formula & case & functional & remark & vibrational frequency in the harmonic approximation [cm⁻¹] \\
\hline
alpha-quartz SiO$_{2}$(0001) carrying 9.7 geminal silanols per square nanometre & loss peak (mostly the O-H stretch of hydrogen-bonded OH bonded to Si) in the infrared difference spectrum (after less before, reacting groups only, field normal to the surface, 20 cm-1 line width) of the step O-H* + SiMe3(NMe2) → O-SiMe3* + HNMe2, slab model with a cell area of 1.4 nm² & r²SCAN+rVV10 & such values missed their lab check in r2SCAN+rVV10; the product may have lower forms & 3420 \\